HSE06 predicts that Zr2RuIn in P4/mmm (16 GPa) has a lowest optical phonon at the zone centre (negative if imaginary) of 93.30 cm⁻¹.
HSE06 gives Rb4RhO4 in C2/m a lowest optical phonon at the zone centre (negative if imaginary) of 71.10 cm⁻¹.
r2SCAN predicts that Mn2FeNi9 in P-3m1 has a lowest optical phonon at the zone centre (negative if imaginary) of 131.9 cm⁻¹.
LDA gives RbKCdO2 in I4mm a lowest optical phonon at the zone centre (negative if imaginary) of 65.85 cm⁻¹.
r2SCAN gives Ba2SnPbO6 in C2/m (uniaxially strained by +2% along [100]) a lowest optical phonon at the zone centre (negative if imaginary) of -33.58 cm⁻¹.
rVV10 gives PtTeI2 in P2_1/m a lowest optical phonon at the zone centre (negative if imaginary) of 36.63 cm⁻¹.
PBEsol gives manganese monogermanide (MnGe) in P6/mmm (cell parameters taken from MnSn) a lowest optical phonon at the zone centre (negative if imaginary) of 105.9 cm⁻¹.
HSEsol predicts that MgLaNi2P2 in P-3m1 has a lowest optical phonon at the zone centre (negative if imaginary) of 121.9 cm⁻¹.